Calculated properties

[HISS] rhombohedral Rb2I2Br3Cl (No. 160) (remark: doubtful: it includes the strain energy of another functional's geometry): E_mix (ref. RbIBr2 and RbICl2, both R-3m) = 2.638 meV per atom
[HISS] RbIBrCl (R3m) (remark: doubtful: it includes the strain energy of another functional's geometry): E_mix (ref. RbIBr2 and RbICl2, both R-3m) = 3.647 meV per atom